Calculated properties

Calculations on monoclinic FeCo2 (space group C2/m) (-0.75% strain applied along the [001] axis) with PBEsol yield a density of states within about 0.2 eV of the Fermi energy of 0.926 states/eV per atom, a spin polarization P close to the Fermi level of -47.75 %, a maximum atom-resolved spin moment of 2.445 μ_B, a strain energy of 0.519 meV/atom and a uniaxial stress (tension positive) of -2.196 GPa. With vdW-DF, we obtain for hexagonal TiRuC (space group P-62m) (at the lattice parameters of ZrRuC) a density of states within about 0.2 eV of the Fermi energy of 0.697 states/eV per atom. With PBEsol, we obtain for SnGe (space group R3m) (+0.5% biaxial strain in the (0001) plane) a density of states within about 0.2 eV of the Fermi energy of 0.124 states/eV per atom, a strain energy of 0.389 meV/atom and an avg. in-plane stress (+ = tension) of 0.488 GPa. Calculations on Mn2SeTe (space group R-3m) (on the lattice of Mn2STe) with PBEsol (remark: doubtful) yield a density of states within about 0.2 eV of the Fermi energy of 0.237 states/eV per atom. In the lab, SrRuO3 (perovskite, Pnma) shows an ordered moment of 1.4 μB (for Ru, neutron diffraction). Calculations on cubic monostrontium ruthenate (space group Pm-3m) with WC yield a density of states within about 0.2 eV of the Fermi energy of 0.639 states/eV per atom, a spin polarization P close to the Fermi level of 8.20 % and a maximum atom-resolved spin moment of 0.856 μ_B. Calculations on HfVSiGe (space group Pmm2) with PBE yield a density of states within about 0.2 eV of the Fermi energy of 0.685 states/eV per atom. With PBE, we obtain for tetragonal MoFeGa (space group I4mm) (+2.4% strain applied along the [001] axis) (remark: doubtful) a density of states within about 0.2 eV of the Fermi energy of 0.730 states/eV per atom and an average v_F of 3.012 10⁵ m/s. With PBEsol, we obtain for orthorhombic NiSi (nickel monosilicide) (space group Pmmn) (-2.25% [100] uniaxial strain, lateral dimensions fixed) a density of states within about 0.2 eV of the Fermi energy of 0.265 states/eV per atom, an average v_F of 5.926 10⁵ m/s, a strain energy of 4.163 meV/atom and a uniaxial stress (tension positive) of -5.078 GPa. Calculations on cubic ordered Sn0.375Si0.125Ge0.5 (space group P-43m) with PW91 yield a density of states within about 0.2 eV of the Fermi energy of 0.023 states/eV per atom. Calculations on Ru2Rh (space group Cmcm) (-3% biaxial strain in the (100) plane, other dimensions held) with rSCAN yield a density of states within about 0.2 eV of the Fermi energy of 0.750 states/eV per atom. Calculations on AuCuSn8 (space group C222) (+0.8% uniaxial strain along [010]) with PBE (remark: doubtful) yield a density of states within about 0.2 eV of the Fermi energy of 0.487 states/eV per atom. Calculations on trigonal HfMoCN (space group P3m1) (shear strain of +2.25% between the [11-20] and [0001] directions) with optB88-vdW yield a density of states within about 0.2 eV of the Fermi energy of 0.370 states/eV per atom and an average v_F of 3.813 10⁵ m/s. With PBEsol, we obtain for monoclinic Ag7In3 (space group C2) a density of states within about 0.2 eV of the Fermi energy of 0.265 states/eV per atom. Calculations on trigonal WMnS2Se2 (space group P3m1) with LDA yield a density of states within about 0.2 eV of the Fermi energy of 0.365 states/eV per atom, a spin polarization P close to the Fermi level of 81.48 % and a maximum atom-resolved spin moment of 1.256 μ_B. With PBE, we obtain for trigonal TiS2 (titanium(IV) sulfide) (space group P-3m1) a density of states within about 0.2 eV of the Fermi energy of 0.179 states/eV per atom and an average v_F of 3.311 10⁵ m/s. With PBEsol, we obtain for monoclinic C2Si3 (space group Cm) a density of states within about 0.2 eV of the Fermi energy of 0.132 states/eV per atom. With rev-vdW-DF2, we obtain for dhcp aluminium (space group P63/mmc) a density of states within about 0.2 eV of the Fermi energy of 0.408 states/eV per atom. With r2SCAN, we obtain for tetragonal LaPd2Ge2 (space group I4/mmm) (shear strain of +4.5% between the [100] and [001] directions) a density of states within about 0.2 eV of the Fermi energy of 0.508 states/eV per atom, a strain energy of 6.552 meV/atom and a shear component of the stress tensor of 2.372 GPa. Calculations on tetragonal GeZn2PSb (space group P4mm) (at a pressure of 6 GPa) with PBE yield a density of states within about 0.2 eV of the Fermi energy of 0.349 states/eV per atom. Calculations on monoclinic TiPtPd2Si4 (space group Pm) (at the lattice parameters of TiPtNi2Si4) with r2SCAN yield a density of states within about 0.2 eV of the Fermi energy of 0.359 states/eV per atom. With r2SCAN, we obtain for LuTiSeO6 (space group P312) (on the lattice of LuTiSO6) a density of states within about 0.2 eV of the Fermi energy of 0.479 states/eV per atom. Calculations on monoclinic BaNi2As2 (space group C2/m) (under biaxial strain of -1.6% in the (001) plane) with PBE+SOC yield a density of states within about 0.2 eV of the Fermi energy of 0.690 states/eV per atom. Calculations on cubic Be4PdZn (space group F-43m) with PBEsol yield a density of states within about 0.2 eV of the Fermi energy of 0.163 states/eV per atom. With PBEsol, we obtain for tetragonal NiCu5 (space group P4/mmm) a density of states within about 0.2 eV of the Fermi energy of 0.466 states/eV per atom.